Simulation summary

Task: estimate the SevenNet-l3i5 (machine-learned potential) result for fluorite-type SnO2.
Answer: energy relative to the Cc phase -108.9 meV atom⁻¹